Computed values

compound  case  functional  remark  result
low-density a-InGaZnO4 model with ρ = 5.24 g·cm⁻³  O atom (bonded to 2 In and 1 Ga; 2.74 Å from the defect) at interstitial H (charge -1; as H on metal; nearest metals Zn at 1.6 Å, In at 2.0 Å, Ga at 2.9 Å, Ga at 3.1 Å and In at 3.3 Å)  r²SCAN  such values missed their lab check; a learned potential made the glass; usually not the lowest form at this charge  ¹⁷O quadrupole coupling constant (C_Q) 5.16 MHz; η (EFG) 0.39
amorphous oxide with a metal composition of In:Ga:Zn = 4:1:1  O atom (bonded to 4 In; 2.06 Å from the defect) at interstitial H (charge -1; as a hydroxyl; nearest metals Ga at 2.4 Å, In at 2.6 Å, In at 2.7 Å, In at 2.8 Å and In at 3.2 Å)  LAK on r2SCAN geometries  such values missed their lab check; a learned potential made the glass; metals trap two of the electrons, and in HSE06 such forms are almost never as stable as charge +1; includes a lasting rearrangement of the glass  ¹⁷O quadrupole coupling constant (C_Q) -2.00 MHz
amorphous oxide with a metal composition of In:Ga:Zn = 4:2:3  O atom (bonded to 1 In, 1 Ga and 2 Zn; 3.24 Å from the defect) at an O vacancy (charge 0; the missing O was bonded to 1 In, 1 Ga and 1 Zn; nearest metals In at 1.4 Å, Zn at 1.9 Å, Zn at 2.7 Å, Ga at 3.1 Å and In at 3.4 Å)  LAK on r2SCAN geometries  such values missed their lab check; a learned potential made the glass  ¹⁷O quadrupole coupling constant (C_Q) 1.29 MHz
amorphous oxide with a metal composition of In:Ga:Zn = 1:3:2  O atom (of a hydroxyl; neighbours Ga at 2.05 Å (which has 5 O), Zn at 2.09 Å (4 O), Zn at 2.30 Å (5 O); H at 0.971 Å; 0.97 Å from the defect) at interstitial H (charge -1; as a hydroxyl; nearest metals Zn at 2.4 Å, Zn at 2.5 Å, Ga at 2.5 Å, Zn at 2.8 Å and In at 3.1 Å)  HSE06 on r2SCAN geometries  such values missed their lab check; a learned potential made the glass; metals trap two of the electrons, and in HSE06 such forms are almost never as stable as charge +1; includes a lasting rearrangement of the glass  ¹⁷O quadrupole coupling constant (C_Q) -6.00 MHz; η (EFG) 0.30
amorphous oxide with a metal composition of In:Ga:Zn = 2:3:1  O atom (bonded to 1 In and 2 Ga; 3.28 Å from the defect) at an O vacancy (charge +2; the missing O was bonded to 2 Ga and 1 Zn; nearest metals Zn at 1.6 Å, Ga at 2.4 Å, Ga at 2.7 Å, Zn at 3.5 Å and Ga at 3.5 Å)  HSE06 on r2SCAN geometries  such values missed their lab check; a learned potential made the glass  ¹⁷O quadrupole coupling constant (C_Q) 4.57 MHz
amorphous oxide with a metal composition of In:Ga:Zn = 3:1:2  O atom (bonded to 1 In and 3 Zn at 1.99 to 2.08 Å), non-defective cell, melt-quench realization 6  LAK on r2SCAN geometries  such values missed their lab check; a learned potential made the glass; the sign means little, as η is near 1  ¹⁷O quadrupole coupling constant (C_Q) 2.27 MHz
amorphous oxide with a metal composition of In:Ga:Zn = 2:2:1  O atom (bonded to 3 In and 1 Ga; 3.60 Å from the defect) at interstitial H (charge -1; as a hydroxyl; nearest metals Zn at 2.4 Å, In at 2.7 Å, In at 2.8 Å, Ga at 2.9 Å and In at 3.1 Å)  LAK on r2SCAN geometries  such values missed their lab check; a learned potential made the glass; metals trap two of the electrons, and in HSE06 such forms are almost never as stable as charge +1  ¹⁷O quadrupole coupling constant (C_Q) -2.67 MHz
amorphous In-Ga-Zn oxide (In:Ga:Zn = 5:1:3)  O atom (bonded to 3 In; 2.86 Å from the defect) at an O vacancy holding two H (charge +2; as one H on metal and a hydroxyl; the missing O was bonded to 3 In and 1 Zn; nearest metals In at 2.1 Å, In at 2.1 Å, In at 2.6 Å, Zn at 2.7 Å and In at 3.6 Å)  LAK on r2SCAN geometries  such values missed their lab check; a learned potential made the glass; includes a lasting rearrangement of the glass  ¹⁷O quadrupole coupling constant (C_Q) 5.30 MHz